Calculated properties

Q: What does r2SCAN give for a triclinic Cs₆TlGaSb₄(001) slab [P1̄]?
A: The surface energy σ is 0.12 J/m2.

Task: estimate the r2SCAN result for rhombohedral Sc₂Mg₅N [R3̄m].
Answer: ΔE_f -0.53 eV/atom

Task: estimate the r2SCAN result for cubic Sr₃W₅N₁₂ [I4₁32].
Answer: density 8.01 g cm⁻³, decomposition energy ΔE_d (compound minus competing phases) 6 meV/atom and atomization energy per atom 5.92 eV/atom

Q: What does HSE06 give for monoclinic LaSn₃P₃ [C2/m]?
A: The density is 5.18 g cm⁻³ and the decomposition energy ΔE_d (compound minus competing phases) is 65 meV/atom.

Task: estimate the Boltzmann equation in r²SCAN result for cubic Ti₆Ga₂O [Fm3̄m].
Answer: r2SCAN BTE coherent share of κ_lat at 300 K 2.84 %, κ_L,max/κ_L,min at 300 K (r2SCAN, BTE) 1.00, minimum principal component of κ_ph(300 K) from the BTE at the r²SCAN level 12.89 W m-1 K-1, mean phonon Γ/ω at 300 K (r2SCAN BTE) 0.76 % and average lattice thermal conductivity at 300 K (r2SCAN) 12.89 W m-1 K-1

Q: What does r²SCAN+rVV10 give for triclinic RhTa₁₃O₃₄ [P1]?
A: The net magnetization is 0.00 μ_B/atom.

Q: What does HSE06 give for rhombohedral PbSnTe₂ [R3̄m]?
A: The calculated lowest direct bandgap is 0.66 eV.

Task: estimate the r2SCAN result for MgZnTe2 [I-42d].
Answer: ΔE_f -0.80 eV/atom

Task: estimate the HSE06 result for trigonal MgSi₁₂C₁₂ [P3m1].
Answer: calculated band gap 2.06 eV

Task: estimate the Boltzmann equation in PET-OMat, on a structure that the potential relaxed and DFT didn't result for rhombohedral Mg₃CoO₄ [R3̄m] (temperature: 300).
Answer: relative coherence contribution to the lattice thermal conductivity at 300 K (BTE, machine-learned potential) 4.00 %, relative weight of the four-phonon channel in the scattering of phonons that carry heat, from MLIP-based Boltzmann transport at 300 K 9.0 %, mean free path above which phonons carry half of the heat at 300 K (Boltzmann transport, machine-learned potential) 14.1 nm, lattice contribution to the a-axis thermal conductivity at 300 K (MLFF + BTE) 19.24 W m-1 K-1, κ_L along b at 300 K (BTE, MLIP) 19.24 W m-1 K-1 and κ_ph ∥ c (300 K, BTE, ML potential) 10.20 W m-1 K-1

Task: estimate the HSE06 result for tetragonal iron(IV) fluoride [I4₁md].
Answer: cell volume per atom 12.8 A^3/atom

Task: estimate the r²SCAN, quasi-harmonic to first order result for tetragonal Ta₃Ir₄Al [P4/mmm].
Answer: average linear CTE at 300 K (r2SCAN) 7.4 10⁻⁶/K, r2SCAN average linear TEC in the range 300–1000 K 7.7 10⁻⁶/K, thermodynamic Gruneisen parameter γ_th at T = 300 K from the r2SCAN meta-GGA 2.38 and α_V B_T (300 K, r²SCAN) 6.21 MPa/K